Computed values

crystal & space group & case & method & remark & result \\
\hline
isoferroplatinum (FePt3) & - & (111) surface plane & RPBE & on (111), nearest to Pt & Ea(H2(g) dissociative adsorption, RPBE) 0.18 eV; DFT-RPBE transition state energy for dissociative chemisorption of H2 0.18 eV \\
Hf2Sb3Te & Cm & (20-1) surface & RPBE & on the Sb side of (20−1), next to Hf & Ea(H2(g) dissociative adsorption, RPBE) 0.72 eV; DFT-RPBE transition state energy for dissociative chemisorption of H2 0.72 eV \\
B2 NiAl & Pm-3m & (110) surface & RPBE & on (110), next to Ni & Ea(H2(g) dissociative adsorption, RPBE) 0.52 eV; DFT-RPBE transition state energy for dissociative chemisorption of H2 0.52 eV \\
Ni3In2Se2 & R-3m & (0001) surface plane & RPBE & on (0001), nearest to Ni & Ea(H2(g) dissociative adsorption, RPBE) 0.79 eV \\
TmPt2Cu & P4/mmm & (111) surface plane & RPBE & on (111), nearest to Pt & Ea(H2(g) dissociative adsorption, RPBE) 0.32 eV; DFT-RPBE transition state energy for dissociative chemisorption of H2 0.32 eV \\
Pt2ZnIn2 & P-3m1 & (0001) surface plane & RPBE & on (0001), next to In and Pt & Ea(H2(g) dissociative adsorption, RPBE) 0.74 eV; DFT-RPBE transition state energy for dissociative chemisorption of H2 0.74 eV; RPBE dissociative adsorption energy of H2 (adjacent fragments) 0.19 eV \\
Mn7InN2 & P4/mmm & (001) surface plane & RPBE & on the Mn2N side of (001), next to Mn & Ea(H2(g) dissociative adsorption, RPBE) 0.54 eV; DFT-RPBE transition state energy for dissociative chemisorption of H2 0.54 eV; RPBE dissociative adsorption energy of H2 (adjacent fragments) -0.13 eV \\
Mn2FeGe3 & Cmmm & (001) surface plane & RPBE & on the Mn2FeGe side of (001), nearest to Mn & Ea(H2(g) dissociative adsorption, RPBE) 0.18 eV; DFT-RPBE transition state energy for dissociative chemisorption of H2 0.18 eV \\
Sr5YO6 & C2/m & (131) surface plane & RPBE & on (131), next to O and Sr & Ea(H2(g) dissociative adsorption, RPBE) 0.603 eV; DFT-RPBE transition state energy for dissociative chemisorption of H2 0.60 eV; RPBE dissociative adsorption energy of H2 (adjacent fragments) 0.52 eV \\
LaIr4B4 & P42/n & (100) surface & RPBE & on (100), nearest to Ir & Ea(H2(g) dissociative adsorption, RPBE) 0.25 eV; DFT-RPBE transition state energy for dissociative chemisorption of H2 0.25 eV \\
Ni3Pt4Sn & I4/mmm & (001) surface plane & RPBE & on (001), next to Ni and Pt & Ea(H2(g) dissociative adsorption, RPBE) 0.28 eV; RPBE energy barrier for H2 dissociation from the molecularly adsorbed state 0.36 eV; DFT-RPBE transition state energy for dissociative chemisorption of H2 0.28 eV; RPBE dissociative adsorption energy of H2 (adjacent fragments) 0.07 eV \\
Cu2ZnIn2S5 & Cm & (010) surface & RPBE & on (010), nearest to In and S & Ea(H2(g) dissociative adsorption, RPBE) 0.62 eV; DFT-RPBE transition state energy for dissociative chemisorption of H2 0.62 eV \\
Mn2Pd3 & I4/mmm & (001) surface plane & RPBE & on (001), next to Pd & Ea(H2(g) dissociative adsorption, RPBE) 0.36 eV; DFT-RPBE transition state energy for dissociative chemisorption of H2 0.36 eV \\
alpha-BaZn2As2 & Pnma & (001) surface & RPBE & on (001), next to As and Ba & Ea(H2(g) dissociative adsorption, RPBE) 0.668 eV; DFT-RPBE transition state energy for dissociative chemisorption of H2 0.67 eV \\
Cu4Ge & I4/m & (121) surface & RPBE & on (121), next to Cu & Ea(H2(g) dissociative adsorption, RPBE) 0.766 eV; DFT-RPBE transition state energy for dissociative chemisorption of H2 0.77 eV; RPBE dissociative adsorption energy of H2 (adjacent fragments) -0.26 eV \\
Co4ZnGa11 & P2/m & (111) surface & RPBE & on the CoGa2 side of (111), nearest to Co & Ea(H2(g) dissociative adsorption, RPBE) 0.103 eV \\